Simulation summary

formula; symmetry; case; theory; remark; result
MoZn7; Fm-3m; -; r2SCAN meta-GGA; -; compression modulus 118 GPa
YZr2N2; Immm; -; r2SCAN meta-GGA; -; "ρ(300 K) for 8 nm × 8 nm wire (r2SCAN, SOC-corrected where applicable) 40.0 micro-ohm cm; r2SCAN Drude scattering time τ of electrons at 300 K, including any SOC correction 7.9 fs; Ziman resistivity ρe-ph at T = 77 K (r²SCAN plus SOC correction, if any) 3.38 micro-ohm cm; unscreened free-carrier plasma energy (r2SCAN meta-GGA, any SOC correction included) 4.10 eV; (1/ρ)(dρ/dT) of the phonon-limited resistivity at 300 K in r2SCAN with any SOC correction 0.424 % per K; ρ_max/ρ_min over crystal directions 1.56"
NbMoTe4; P-6m2; -; r2SCAN meta-GGA; -; "transparency bandwidth above the lowest plasmon energy 0.12 eV; width of the photon-energy interval showing hyperbolic behaviour 0.03 eV; chroma √(a*² + b*²) 4; CIELAB L* 72; a* -3; yellowness (b*) 2"
Ba3SeO6; R-3; -; r2SCANh; -; "calculated lowest direct bandgap 4.56 eV; calculated E_gap with SO coupling 4.56 eV; density ρ 6.21 g/cm³; energy above the lowest-energy combination of other phases 6 meV per atom"
PbTe3; P2_1/m; -; r2SCAN+rVV10; -; total magnetic moment per atom 0.0 μB per atom
BaHoAgSe3; Cmcm; temperature: 300, carriers: holes, doping: 19; strained cells' stresses (r2SCAN+rVV10); -; longitudinal modulus used as AMSET input 89 GPa
Ti3NiAl2N; Fd-3m; -; r2SCAN meta-GGA; -; "ωp,mid/ωp,max (principal values) 1; solar-weighted absorptance of a planar surface 45 %; visible light transmittance of a film 10 nm thick 30 %; plasmonic figure of merit −ε′/ε″ at 633 nm 0.05; reflectance R at λ = 633 nm 52 %; variation of reflectance R with polarisation at 633 nm 0 points"
wurtzite-derived CdGeN2(110) surface; -; -; r2SCAN+rVV10; may be polar; specific surface energy 1.9 J/m^2